Relaxed structures from a DFT study of N on C's site near the interface of SiO2 on the polar faces of 4H-SiC

They can include metastable forms and reference structures, such as a clean host or a free molecule. Learned potentials proposed many of the starting structures, and made any amorphous part.

A periodic cell (C181H16NO126Si240, charge +1), relaxed in HSE06:
564
Lattice="10.6704 11.089 0 -11.524 11.089 0 -0.8096 0.6209 25.9901" pbc="T T T"
C 4.058 4.633 0.514
C 3.631 15.721 0.516
C 3.166 7.625 0.641
C 2.739 18.713 0.638
C 0.968 5.3 0.735
C -4.944 6.863 0.715
C 6.152 6.864 0.717
C -2.825 9.032 0.714
C 8.27 9.033 0.716
C -3.561 12.136 0.745
C 7.536 12.136 0.747
C -6.59 12.722 0.66
C 4.507 12.722 0.663
C 0.541 16.389 0.734
C 1.886 2.381 0.775
C -1.084 3.051 0.805
C -1.914 6.068 0.817
C 0.182 8.29 0.821
C -5.793 9.817 0.793
C 5.304 9.817 0.798
C -8.78 10.561 0.773
C 2.317 10.561 0.777
C -0.673 11.203 0.783
C 10.423 11.203 0.781
C 1.459 13.47 0.778
C -1.511 14.141 0.805
C -4.493 14.979 0.791
C 6.604 14.978 0.795
C -2.341 17.157 0.816
C -0.246 19.379 0.817
Si 2.75 5.851 1.179
Si -7.897 13.986 1.243
Si 3.2 13.986 1.243
Si 2.323 16.941 1.179
Si -6.224 8.086 1.34
Si 4.873 8.086 1.342
Si -4.065 10.327 1.28
Si 7.033 10.328 1.282
Si -5.791 16.218 1.302
Si 5.307 16.219 1.302
Si 0.606 3.579 1.397
Si -2.361 4.32 1.401
Si -0.227 6.584 1.446
Si -3.246 7.322 1.356
Si 1.895 8.819 1.355
Si -1.118 9.5 1.387
Si -7.064 11.043 1.371
Si 4.033 11.044 1.372
Si -10.065 11.75 1.393
Si 1.031 11.751 1.394
Si -4.929 13.264 1.361
Si 6.169 13.264 1.364
Si 0.178 14.669 1.397
Si -2.788 15.409 1.4
Si -0.654 17.674 1.446
Si -3.672 18.411 1.357
Si 1.467 19.908 1.353
Si -1.544 20.59 1.387
Si -1.893 12.455 1.51
Si 9.206 12.454 1.51
C 2.749 5.842 3.133
C 2.323 16.931 3.132
C -3.223 7.319 3.24
C -6.222 8.072 3.224
C 4.875 8.074 3.23
C 1.905 8.806 3.247
C -4.065 10.313 3.199
C 7.031 10.314 3.206
C -7.063 11.036 3.25
C -4.931 13.24 3.247
C -7.904 13.987 3.171
C 3.193 13.985 3.176
C -5.799 16.201 3.204
C 5.299 16.2 3.203
C -3.65 18.408 3.241
C 1.477 19.894 3.241
C 0.618 3.608 3.274
C -2.363 4.357 3.273
C -0.222 6.571 3.3
C -1.099 9.521 3.268
C 4.034 11.036 3.256
C -10.056 11.757 3.271
C 1.043 11.757 3.277
C -1.923 12.477 3.344
C 9.174 12.477 3.345
C 6.166 13.239 3.253
C 0.192 14.698 3.275
C -2.79 15.446 3.272
C -0.649 17.66 3.299
C -1.526 20.61 3.269
Si 2.341 4.124 3.826
Si 4.446 6.339 3.827
Si -4.508 8.572 3.838
Si 6.592 8.57 3.838
Si -6.216 14.476 3.848
Si 4.882 14.479 3.847
Si 1.913 15.216 3.825
Si 4.019 17.431 3.826
Si 0.211 1.895 3.928
Si -0.653 4.843 3.897
Si -3.662 5.596 3.857
Si 1.496 7.07 3.855
Si -1.518 7.803 3.892
Si -7.492 9.308 3.87
Si 3.605 9.308 3.869
Si 0.614 10.025 3.884
Si -2.374 10.75 3.904
Si 8.726 10.75 3.904
Si -5.355 11.518 3.866
Si 5.742 11.517 3.866
Si -8.34 12.268 3.862
Si 2.758 12.267 3.861
Si -0.219 12.986 3.927
Si -3.228 13.722 3.895
Si 7.872 13.723 3.895
Si -1.081 15.934 3.897
Si -4.088 16.683 3.857
Si 1.069 18.161 3.855
Si -1.944 18.893 3.892
Si 0.191 21.115 3.885
C 2.343 4.126 5.737
C -3.657 5.596 5.749
C 4.451 6.346 5.732
C -4.509 8.566 5.737
C 6.588 8.565 5.738
C -6.213 14.471 5.748
C 4.884 14.47 5.748
C 1.916 15.212 5.738
C -4.084 16.685 5.749
C 4.025 17.432 5.73
C 0.199 1.897 5.801
C -0.656 4.849 5.775
C 1.494 7.074 5.751
C -1.514 7.807 5.774
C -7.492 9.304 5.763
C 3.607 9.31 5.781
C 0.619 10.029 5.779
C -2.375 10.754 5.783
C 8.72 10.755 5.785
C -5.356 11.506 5.758
C 5.735 11.504 5.776
C -8.341 12.262 5.763
C 2.761 12.257 5.781
C -0.225 12.986 5.801
C -3.228 13.721 5.775
C 7.867 13.719 5.777
C -1.082 15.938 5.774
C 1.066 18.161 5.75
C -1.941 18.896 5.774
C 0.192 21.118 5.779
Si 0.64 3.628 6.382
Si -2.371 4.362 6.373
Si 2.762 5.842 6.383
Si -0.218 6.578 6.37
Si -3.236 7.329 6.362
Si -6.214 8.068 6.371
Si 4.888 8.062 6.366
Si 1.9 8.796 6.385
Si -1.092 9.53 6.399
Si -4.085 10.278 6.397
Si 7.018 10.272 6.393
Si -7.061 11.026 6.392
Si 4.035 11.026 6.363
Si -10.042 11.757 6.405
Si 1.048 11.755 6.4
Si -1.947 12.483 6.386
Si 9.153 12.484 6.387
Si -4.94 13.226 6.379
Si 6.158 13.233 6.374
Si -7.911 13.981 6.389
Si 3.187 13.988 6.384
Si 0.212 14.719 6.381
Si -2.797 15.45 6.373
Si -5.795 16.2 6.36
Si 5.301 16.204 6.359
Si 2.336 16.933 6.383
Si -0.643 17.667 6.371
Si -3.658 18.414 6.361
Si 1.48 19.886 6.391
Si -1.514 20.619 6.4
C -2.369 4.354 8.249
C -0.208 6.586 8.246
C -3.236 7.334 8.236
C -2.793 15.448 8.25
C -5.801 16.21 8.243
C 5.298 16.199 8.242
C -0.639 17.672 8.246
C -3.665 18.425 8.236
C 0.645 3.629 8.259
C 2.759 5.844 8.28
C -6.212 8.064 8.265
C 4.877 8.084 8.262
C -9.192 8.796 8.28
C 1.924 8.81 8.276
C -1.083 9.537 8.282
C -4.083 10.281 8.287
C 6.994 10.289 8.284
C -7.063 11.022 8.287
N 4.034 11.021 8.286
C -10.045 11.759 8.293
C 1.074 11.758 8.289
C -1.94 12.48 8.257
C 9.147 12.48 8.258
C -4.942 13.218 8.26
C 6.141 13.199 8.258
C -7.91 13.976 8.286
C 3.189 13.954 8.283
C 0.22 14.717 8.258
C 2.333 16.924 8.28
C -1.52 20.627 8.283
Si -1.055 3.106 8.85
Si -1.935 6.117 8.824
Si -1.484 14.196 8.849
Si -4.533 14.95 8.835
Si 6.561 14.949 8.836
Si -2.361 17.205 8.824
Si 1.053 5.346 8.912
Si -4.934 6.834 8.888
Si -7.908 7.565 8.917
Si 3.187 7.56 8.92
Si 0.196 8.305 8.903
Si -2.802 9.047 8.903
Si -5.789 9.785 8.922
Si 5.322 9.771 8.928
Si -8.765 10.522 8.916
Si 2.315 10.518 8.921
Si -11.76 11.267 8.909
Si -0.664 11.263 8.91
Si -3.648 12.008 8.917
Si 7.453 12.01 8.92
Si -6.641 12.741 8.941
Si 4.46 12.76 8.948
Si -9.613 13.49 8.926
Si 1.479 13.496 8.928
Si -7.49 15.697 8.919
Si 3.61 15.697 8.92
Si 0.625 16.437 8.912
Si -5.358 17.924 8.89
Si -0.231 19.39 8.902
Si -3.23 20.133 8.905
C -1.043 3.093 10.707
C -1.934 6.121 10.669
C -1.471 14.183 10.706
C -4.542 14.938 10.682
C 6.555 14.934 10.681
C -2.363 17.211 10.669
C 1.052 5.343 10.817
C -4.931 6.83 10.781
C -7.904 7.566 10.819
C 3.193 7.567 10.817
C 0.197 8.297 10.787
C -2.801 9.046 10.794
C -5.788 9.784 10.824
C 5.3 9.794 10.809
C -8.769 10.524 10.802
C 2.341 10.529 10.787
C -11.765 11.275 10.797
C -0.665 11.275 10.795
C -3.644 12.013 10.823
C 7.453 12.013 10.822
C -9.615 13.499 10.828
C 1.48 13.501 10.826
C -7.486 15.698 10.821
C 3.612 15.695 10.82
C 0.625 16.432 10.817
C -5.36 17.923 10.781
C -0.234 19.384 10.789
C -3.232 20.136 10.794
C -6.644 12.739 10.867
C 4.451 12.728 10.851
Si -2.363 4.355 11.088
Si -2.793 15.444 11.09
Si -5.325 5.094 11.387
Si -0.258 6.56 11.395
Si -3.215 7.299 11.386
Si -9.201 8.799 11.418
Si 1.898 8.795 11.415
Si -1.085 9.543 11.394
Si -4.078 10.281 11.439
Si 7.024 10.284 11.438
Si -10.051 11.764 11.407
Si 1.043 11.77 11.404
Si 6.184 13.254 11.449
Si -5.753 16.181 11.387
Si -0.686 17.651 11.396
Si -3.642 18.388 11.387
Si -1.51 20.633 11.394
Si -1.506 1.427 11.455
Si 0.605 3.621 11.457
Si 2.764 5.839 11.454
Si -6.196 8.061 11.464
Si 4.898 8.057 11.462
Si -7.075 10.998 11.481
Si 4.022 10.999 11.49
Si -1.938 12.516 11.454
Si -4.919 13.254 11.45
Si -7.923 13.989 11.501
Si 3.169 13.993 11.499
Si 0.173 14.714 11.457
Si 2.336 16.934 11.453
C -2.359 4.338 12.81
C -2.785 15.426 12.811
C -5.28 5.081 13.262
C -0.286 6.531 13.292
C -3.197 7.268 13.277
C -9.22 8.795 13.289
C 1.879 8.799 13.283
C -1.081 9.557 13.259
C -4.078 10.28 13.324
C 7.016 10.28 13.32
C -10.049 11.767 13.261
C 1.052 11.765 13.255
C -5.706 16.171 13.262
C -0.713 17.62 13.293
C -3.624 18.357 13.277
C -1.509 20.646 13.259
C -1.516 1.452 13.425
C 0.562 3.625 13.405
C 2.784 5.86 13.353
C -6.178 8.055 13.401
C 4.919 8.058 13.396
C -7.078 10.98 13.401
C 4.019 10.98 13.398
C -1.941 12.541 13.425
C -4.903 13.268 13.378
C 6.191 13.266 13.373
C 0.137 14.714 13.404
C 2.358 16.947 13.353
C -7.943 14.011 13.46
C 3.156 14.009 13.453
Si -0.905 4.791 13.84
Si -3.46 5.436 13.787
Si -1.503 7.813 13.841
Si -1.332 15.881 13.841
Si -3.886 16.524 13.787
Si -1.929 18.902 13.842
Si -2.742 2.882 13.869
Si -6.542 6.299 13.918
Si 4.555 6.297 13.916
Si 1.42 7.072 13.888
Si -10.48 10.046 13.88
Si 0.616 10.046 13.878
Si -2.37 10.774 13.926
Si 8.729 10.774 13.924
Si -3.169 13.97 13.871
Si 0.993 18.16 13.892
Si 0.225 1.872 13.991
Si 2.244 4.197 14.04
Si -4.434 8.526 13.957
Si 6.665 8.525 13.955
Si -7.543 9.215 14.033
Si 3.554 9.213 14.031
Si -5.356 11.519 13.965
Si 5.743 11.52 13.964
Si -8.364 12.236 13.96
Si 2.732 12.237 13.958
Si -0.203 12.962 13.987
Si -6.176 14.505 13.958
Si 4.921 14.506 13.956
Si 1.817 15.287 14.039
C -2.38 4.406 15.126
C -2.805 15.495 15.128
H 1.261 7.154 15.335
H 0.833 18.229 15.338
O -6.301 6.159 15.543
O 4.796 6.166 15.541
O -1.558 7.943 15.469
O -10.431 10.214 15.522
O 0.671 10.214 15.519
O -1.988 19.032 15.469
O 0.425 1.656 15.648
O -4.104 8.56 15.584
O 6.99 8.561 15.581
O -7.775 8.936 15.646
O 3.324 8.938 15.644
O -2.36 10.51 15.554
O 8.729 10.51 15.552
O -5.462 11.537 15.579
O 5.633 11.538 15.577
O -8.576 12.115 15.587
O 2.524 12.114 15.584
O 0.003 12.744 15.643
O -6.011 14.724 15.584
O 5.084 14.717 15.583
O 1.983 4.49 15.652
O 1.562 15.572 15.652
Si -2.609 9.001 16.122
Si -3.039 20.09 16.122
H -2.398 4.445 16.211
Si -9.999 11.631 16.216
Si 1.1 11.631 16.215
H -2.823 15.536 16.213
Si -6.342 16.008 16.514
Si 4.756 16.001 16.514
H -0.702 1.772 17.092
Si 2.393 5.139 17.09
O 2.436 6.753 17.076
Si -8.026 8.246 17.11
Si 3.07 8.248 17.109
Si -5.309 11.839 17.145
Si 5.787 11.84 17.145
H -1.131 12.864 17.089
Si 1.969 16.224 17.09
O 2.014 17.838 17.078
O -4.078 12.864 17.324
O 7.018 12.864 17.324
O -7.651 15.664 17.391
O 3.447 15.657 17.393
O -4.831 5.275 17.647
O -5.26 16.371 17.648
O -2.346 8.943 17.687
O -6.643 12.55 17.74
O 4.453 12.552 17.739
O -2.777 20.033 17.687
O -6.571 8.191 17.793
O 4.525 8.191 17.791
O -9.879 11.49 17.815
O 1.219 11.492 17.813
O -1.087 1.544 17.946
O -5.035 10.405 17.856
O 6.058 10.406 17.854
O -1.512 12.638 17.945
O -9.027 9.095 18.056
O 2.072 9.099 18.054
O 1.503 4.595 18.323
O 1.077 15.68 18.322
Si -2.922 13.248 18.385
Si 8.175 13.246 18.386
O -2.387 3.779 18.506
O -2.815 14.87 18.505
Si -5.526 9.072 18.637
Si 5.57 9.071 18.637
O -2.155 6.479 18.706
O -2.582 17.569 18.707
Si -2.712 7.986 18.932
Si -9.624 10.317 18.934
Si 1.473 10.32 18.934
Si -3.14 19.076 18.933
O -4.322 8.073 19.036
O -4.751 19.162 19.036
Si -6.979 13.308 19.137
Si 4.118 13.308 19.138
Si -5.226 5.038 19.243
Si -5.654 16.128 19.243
O -8.539 13.7 19.267
O 2.558 13.697 19.27
O -6.048 14.576 19.402
O 5.047 14.575 19.407
Si -2.408 5.073 19.482
Si -2.836 16.162 19.482
Si 1.881 3.715 19.647
Si 1.454 14.802 19.647
H -6.276 5.937 19.712
O 0.065 10.021 19.654
H -6.704 17.026 19.714
O -0.361 21.108 19.656
O -3.352 12.552 19.78
O 7.743 12.55 19.781
O -6.234 9.562 19.987
O 4.86 9.559 19.986
O -3.884 5.228 20.127
O -4.311 16.318 20.127
O 0.526 3.012 20.183
O -8.588 10.657 20.152
O 2.509 10.659 20.152
O 0.099 14.1 20.184
O -2.052 8.593 20.259
O -6.572 12.257 20.283
O 4.527 12.254 20.281
O -2.481 19.684 20.259
O -1.319 4.851 20.645
O -1.746 15.939 20.645
Si -7.041 10.769 20.666
Si 4.055 10.768 20.666
Si -1.009 9.688 20.814
Si -1.436 20.777 20.814
O 2.434 4.66 20.872
O 2.007 15.747 20.871
Si -0.516 3.599 21.288
O -1.853 10.975 21.31
O 9.244 10.975 21.311
Si -2.851 12.253 21.279
Si 8.246 12.253 21.28
Si -0.943 14.687 21.288
O -1.553 2.458 21.735
O -1.98 13.547 21.736
O 1.058 6.698 21.767
O 0.632 17.786 21.766
O -0.241 9.012 22.07
O -0.669 20.099 22.07
Si 1.656 5.245 22.174
O -6.58 10.685 22.218
O 4.518 10.684 22.218
O -4.174 12.027 22.207
O 6.923 12.027 22.209
Si 1.229 16.333 22.173
O 0.413 4.218 22.484
O -0.013 15.306 22.484
Si 0.197 7.635 22.765
Si -0.23 18.723 22.764
Si -5.473 11.529 23.063
Si 5.624 11.528 23.064
O -1.12 6.79 23.226
O -1.547 17.878 23.225
O 2.535 5.493 23.512
O 2.109 16.578 23.511
O -6.298 12.657 23.846
O 4.797 12.655 23.846
O -2.267 4.464 24.133
O 1.146 7.924 24.052
O -2.694 15.552 24.132
O 0.719 19.009 24.051
O -7.401 14.789 24.246
O 3.699 14.789 24.25
O -1.343 2.034 24.341
O -6.023 5.996 24.33
O -7.164 8.187 24.289
O -4.422 8.248 24.308
O 3.933 8.188 24.291
O -4.931 10.653 24.297
O 6.164 10.652 24.298
O -1.765 13.124 24.343
O -6.45 17.086 24.331
O -4.849 19.337 24.31
O -8.718 10.119 24.354
O 2.382 10.12 24.358
O -2.386 10.38 24.364
O -11.099 11.252 24.356
O 0 11.251 24.359
O -8.896 12.674 24.387
O 2.2 12.675 24.391
O -2.814 21.468 24.363
Si -1.504 5.878 24.493
Si -1.931 16.966 24.493
Si -7.846 16.263 24.615
Si 3.252 16.263 24.616
Si -5.782 7.517 24.837
Si 5.315 7.517 24.839
Si -8.66 8.564 24.777
Si 2.437 8.565 24.779
Si -3.785 9.677 24.848
Si 7.312 9.678 24.849
Si -7.442 13.292 24.763
Si 3.656 13.292 24.765
Si -9.599 11.325 24.92
Si 1.499 11.326 24.923
Si -1.466 11.632 24.909
Si 9.631 11.631 24.908
Si -2.301 3.123 25.071
Si -2.727 14.213 25.07
O -0.098 5.664 25.316
O -0.525 16.752 25.316
O -2.537 6.767 25.377
O -4.076 13.233 25.361
O 7.019 13.234 25.364
O -2.965 17.856 25.376
H 0.994 3.01 25.671
H -0.643 8.866 25.716
H -6.632 10.449 25.69
H 4.465 10.45 25.695
H 0.567 14.098 25.673
H -5.274 15.588 25.687
H 5.823 15.583 25.69
H -1.075 19.955 25.713
